DFT results

## MnN [Cccm, orthorhombic]
r²SCAN results
E$_{f}$: -0.4 eV atom⁻¹

## F$_{5}$K$_{2}$Sb [Cmcm, orthorhombic]
r2SCAN+rVV10 results
E$_{f}$: -2.9 eV atom⁻¹

## MnCo6 [R-3]
r²SCAN results
E$_{f}$: 0.0 eV atom⁻¹

## Hf$_{2}$TiV$_{3}$ [P6$_{3}$/mmc, hexagonal]
PBE results
E$_{f}$: 0.1 eV atom⁻¹

## Ba2Mn4As2Se3 [I-4m2]
r2SCAN+rVV10 results
E$_{f}$: -1.2 eV atom⁻¹

## Bi$_{3}$Li$_{5}$MgYb [I4mm, tetragonal]
r²SCAN results
E$_{f}$: -0.6 eV atom⁻¹

## double perovskite La$_{2}$LiO$_{6}$Ru
PBE results
E$_{f}$: -2.4 eV atom⁻¹

## B$_{7}$PRu$_{8}$ [Amm2, orthorhombic]
r²SCAN results
E$_{f}$: -0.4 eV atom⁻¹

## F$_{3}$FeNiO [C2/m, monoclinic]
r²SCAN results
E$_{f}$: -2.1 eV atom⁻¹

## AsKTc [P4/nmm, tetragonal]
r²SCAN results
E$_{f}$: -0.3 eV atom⁻¹

## LiTiPtGa [F-43m]
r²SCAN results
E$_{f}$: -0.7 eV atom⁻¹

## CsI$_{6}$KSn [I$\bar{4}$, tetragonal]
r2SCAN+rVV10 results
E$_{f}$: -1.0 eV atom⁻¹

## CrNaTe$_{2}$ [P$\bar{3}$m1, trigonal]
r2SCAN+rVV10 results
E$_{f}$: -0.8 eV atom⁻¹

## F$_{7}$Lu$_{2}$Na [C2, monoclinic]
r²SCAN results
E$_{f}$: -4.1 eV atom⁻¹

## Mg$_{3}$Pt$_{4}$Zn [P4/mmm, tetragonal]
PBEsol results
E$_{f}$: -0.8 eV atom⁻¹

## B$_{4}$Os$_{2}$Re$_{5}$ [R3m, rhombohedral]
r²SCAN results
E$_{f}$: -0.2 eV atom⁻¹

## MnN$_{2}$Ti [I4$_{1}$/amd, tetragonal]
r²SCAN results
E$_{f}$: -1.2 eV atom⁻¹

## Gd2O [Pn-3m]
r²SCAN results
E$_{f}$: -1.9 eV atom⁻¹

## AsPd$_{2}$ [Fm$\bar{3}$m, cubic]
r²SCAN results
E$_{f}$: -0.3 eV atom⁻¹

## HfK$_{2}$O$_{9}$Zr$_{3}$ [P2$_{1}$/m, monoclinic]
r²SCAN results
E$_{f}$: -3.3 eV atom⁻¹

## B$_{4}$CdS$_{8}$Zn [P$\bar{4}$, tetragonal]
r²SCAN results
E$_{f}$: -0.6 eV atom⁻¹

## CoFe$_{3}$P$_{4}$ [Pmc2$_{1}$, orthorhombic]
r²SCAN results
E$_{f}$: -0.5 eV atom⁻¹

## Au$_{2}$EuIn [Fm$\bar{3}$m, cubic]
PBE results
E$_{f}$: -0.6 eV atom⁻¹

## CrI$_{6}$Tc [P4$_{2}$/m, tetragonal]
r2SCAN+rVV10 results
E$_{f}$: -0.4 eV atom⁻¹

## CoF$_{3}$Na [Pnma, orthorhombic]
PBE results
E$_{f}$: -2.1 eV atom⁻¹

## Na3Ni11Co3O28 [P1], no spin
r2SCAN+rVV10 results
E$_{f}$: -1.2 eV atom⁻¹

## CdO$_{24}$Sr$_{3}$Ta$_{8}$ [P$\bar{3}$1m, trigonal]
HSE06 results
E$_{f}$: -3.0 eV atom⁻¹

## Fe$_{4}$LaY [F$\bar{4}$3m, cubic]
r²SCAN results
E$_{f}$: 0.1 eV atom⁻¹

## F$_{4}$MoO$_{6}$V$_{2}$ [P2$_{1}$, monoclinic]
r2SCAN+rVV10 results
E$_{f}$: -2.5 eV atom⁻¹

## Br$_{5}$Mn$_{3}$ [Pm, monoclinic]
PBE+U results
E$_{f}$: -1.0 eV atom⁻¹

## F$_{3}$La$_{3}$O$_{3}$Sb [R3m, rhombohedral]
r2SCAN+rVV10 results
E$_{f}$: -3.7 eV atom⁻¹

## CoPt2Zn [I4/mmm]
r²SCAN results
E$_{f}$: -0.4 eV atom⁻¹